Computed values

ZrRh3In2 (Cmmm, orthorhombic); DFT-r2SCAN; ΔHf -0.7 eV/atom
TaNi3 (Pmmn); DFT-r2SCAN; ΔHf -0.3 eV/atom
Na2Fe2NpO6 (Cm, monoclinic); r2SCAN+U shifted to the HSE06 gap; calculated onset energy in excess of the band gap Eg 0.02 eV; photon energy at which the direct absorption coefficient reaches 10 μm⁻¹ 2.23 eV; direct absorption coefficient at 589 nm 4.0 per μm; theoretical maximum power conversion efficiency of a 0.5 μm thick solar cell from direct absorption 20.8 %
LaAgSn (P6_3mc, hexagonal); DFT-r2SCAN; density of states at the Fermi energy including spin-orbit interaction 0.08 per eV per atom
K2Cu5(OH)4Cl8·2H2O (Pc, monoclinic); DFT-r2SCAN; conduction-band effective mass 16.00 m_0
SrMnCl6 (C2/c, monoclinic); DFT-HSE06; max. abs. magnetic moment per Mn atom (within atomic spheres) 3.16 μB
FeCo3Al4 (P4/mmm, tetragonal); DFT-r2SCAN; electron occupation of the 3d subshell per iron atom 6.9; mean energy of the filled iron 3d states measured from the Fermi level -2.18 eV; electron occupation of the 3d subshell per cobalt atom 8.1; mean energy of the filled cobalt 3d states measured from the Fermi level -2.04 eV; electron occupation of the 3p subshell per aluminum atom 2.3; mean energy of the filled aluminum 3p states measured from the Fermi level -4.33 eV
Sc8RhZn2 (C2/m, monoclinic); DFT-r2SCAN; D(EF) 0.64 per eV per atom